First-principles data

Task: estimate the TASK result for a C dangling bond (backed by three Si, a C adatom on the hollow site) with added H near the interface of SiO2 on the polar faces of 4H-SiC (model 3) (a-SiO2, 0.4 Å from interface 1 with the Si-terminated (0001) face of 4H-SiC) (remark: one site in one model; one charge is only metastable; a lower structure may be missing; the same calculation in HSE06 missed its lab check).
Answer: Et − Ev (0/-1), 4H-SiC 3.24 eV